Computed values

Formula  Symmetry  Method  Result
NaLiV2O6  C2/c  DFT-r2SCAN  energy above the convex hull 0.0 meV/atom; crystal binding energy relative to isolated atoms 5.43 eV/atom; ρ_calc 2.84 g/cc
AuGeTe  Pmn2₁  r2SCAN+rVV10  mean Bader effective charge QB of Au -0.47 e; mean Bader effective charge QB of Ge 0.54 e; mean Bader effective charge QB of Te -0.08 e
Fr₆SeTe₂  Immm  r2SCAN+rVV10  formation energy from the elements -1.2 eV/atom
MoNb₄Ru₃  Pmmm  DFT-r2SCAN  G 77.9 GPa; E 211 GPa; Poisson's ratio σ 0.35; ρ_calc 10 g/cc; modulus of hydrostatic compression 242 GPa; elastic anisotropy (universal index) 0.11
YNi4Ga6  P-6m2  DFT-r2SCAN  formation energy from the elements -0.5 eV/atom
Pd₅Pt₂Zn₄  C2/m  DFT-r2SCAN  density of states at the Fermi energy including spin-orbit interaction 0.35 per eV per atom
Pt6Ga8Ge  R-3  DFT-r2SCAN  n(Pt 5d) per atom summed over filled states 9.0; DOS-weighted average of E − EF over occupied Pt 5d states -4.20 eV; n(Ga 4s) per atom summed over filled states 1.1; DOS-weighted average of E − EF over occupied Ga 4s states -7.28 eV; n(Ga 4p) per atom summed over filled states 2.0; DOS-weighted average of E − EF over occupied Ga 4p states -4.59 eV
AsGeIr₂  Pmc2₁  DFT-r2SCAN  n(Ir 5d) per atom summed over filled states 8.0; DOS-weighted average of E − EF over occupied Ir 5d states -3.31 eV; n(Ge 4s) per atom summed over filled states 1.4; DOS-weighted average of E − EF over occupied Ge 4s states -9.65 eV; n(Ge 4p) per atom summed over filled states 2.7; DOS-weighted average of E − EF over occupied Ge 4p states -4.58 eV
Cs₄Pu₃S₈Sc  R3̄m  r2SCAN+rVV10  volume 29 A^3/atom
Cl₃Pm  P6₃/mmc  r2SCAN+rVV10 shifted to the HSE06 gap  n(E ⊥ c) at 589 nm 1.71; n (E ∥ c, λ = 589 nm) 1.86
Ni₃RuSc₂  R3̄m  DFT-r2SCAN  unsigned quadrupole coupling constant (QCC) of Ni 9.28 MHz; highest Ni NQR frequency 4.86 MHz; EFG Vzz (Ru) -7.51 ×10²¹ V/m²; EFG asymmetry (Ru) 0.00; unsigned quadrupole coupling constant (QCC) of Ru 83.6 MHz; highest Ru NQR frequency 25.1 MHz
BiSc₂Te  R3m  r2SCAN+rVV10  n(Te 5s) per atom summed over filled states 1.7; DOS-weighted average of E − EF over occupied Te 5s states -12.38 eV; n(Te 5p) per atom summed over filled states 4.7; DOS-weighted average of E − EF over occupied Te 5p states -4.05 eV